Formula, Theory, Remark, on-terrace surface-diffusion hopping rate per path at 25 °C [s⁻¹], on-terrace surface-diffusion hopping rate per path at 100 °C [s⁻¹], on-terrace surface-diffusion hopping rate per path at 250 °C [s⁻¹], on-terrace surface-diffusion hopping rate per path at 400 °C [s⁻¹]
Ti monomer at a close-packed step on Cu(100), transition-state theory on PBEsol with r2SCAN+rVV10's prefactor, the same calculation in r2SCAN+rVV10 missed its lab check on barriers, 1300, 100000, 1.5e+07, 2.3e+08
lone rhodium adatom at a close-packed Rh(100) step, transition-state theory on r2SCAN+rVV10 with PBEsol's prefactor, this method missed its lab check on barriers; the program warned about an electronic state; the slab's magnetism may be an artefact, 0.00010, 0.20, 1200, 140000